Cs2KLuF6 in Fm-3m; GGA-PBE; calculated band gap: 5.73 eV
AgZnF4 in P21/c; r²SCAN+rVV10; calculated band gap: 0.58 eV
hexagonal NaAuCO<sub>3</sub> in #193; r²SCAN; calculated band gap: 1.75 eV
W6CoP2 in P-4m2; r²SCAN; calculated band gap: 0.00 eV
KTi3Cl6 in R-3; HSE06; calculated band gap: 0.58 eV
rhombohedral MgCd<sub>2</sub>WO<sub>6</sub> in #146; HSE06 with spin-orbit coupling; calculated band gap: 4.31 eV
cubic CsRbZrF<sub>6</sub> in #216; HSE06; calculated band gap: 9.40 eV
CsBa2Ta3O10 in Amm2; HSE06; calculated band gap: 3.23 eV